Calculated properties

1. dissociative electron ionisation of an isolated WCl2(NH2) molecule into WCl2⁺, neutral NH2 and 2 outgoing electrons: ωB97M-V//ωB97X-D3(BJ) (remark: not checked against measurements) thermodynamic threshold energy at 0 K 12.32 eV
2. Zn in the Σ5 (001) twist grain boundary of FCC Rh, one solute atom per 0.72 nm²: DFT (r2SCAN) (remark: only its sign was checked against measurements) Rice-Wang ΔW_sep per solute, most favorable free-surface site on either side of the fracture (< 0 embrittling) -0.38 eV, change in work of separation per area, solute in the most favourable surface site on either side of the fracture -0.08 J m-2
3. α-quartz silica, v_O–H_i pair, charge -1, C1 symmetry, local vibrational mode: the highest of 2, mainly a stretch of Si-H: HSE06 at r²SCAN's lattice harmonic wavenumber 1998 1/cm
4. cobalt monosilicide in P213, freestanding 0.75-nm-diameter nanowire oriented along the [111] direction, 32 atoms per repeat, as Co16Si16: DFT (r2SCAN) (remark: not checked against measurements; partly reconstructed from the ideal cut; magnetic here, unlike the bulk, perhaps spuriously) energy ΔE above the bulk crystalline phase (T = 0 K) 0.907 eV per atom, energy relative to bulk, normalised to the nominal surface area (T = 0 K) 2.59 J m-2